At the r2SCAN level, AlNbO4 (aluminum niobium oxide) in C2/m shows an average volume per atom of 11.8 Å^3/atom.
According to r2SCAN, Ag3Sb4S8 in C2/m has an average volume per atom of 22.0 Å^3/atom.
At the r2SCAN level, Mg5RhCu in Cmcm shows an average volume per atom of 18.6 Å^3/atom.
At the r2SCAN level, Sr2PdP2 (strontium palladium phosphide) in C2/m shows an average volume per atom of 23.8 Å^3/atom.
At the r2SCAN level, Sc2NiGe2 (scandium nickel germanide) in P4/mbm shows an average volume per atom of 16.8 Å^3/atom.
According to r2SCAN+rVV10, Bi2N2Se3 in P-1 has an average volume per atom of 27.9 Å^3/atom.
At the r2SCAN+U level, CrMoO4F in P4/nmm shows an average volume per atom of 13.1 Å^3/atom.
At the r2SCAN+rVV10 level, C12H16MoO7P in P-1 shows an average volume per atom of 9.4 Å^3/atom.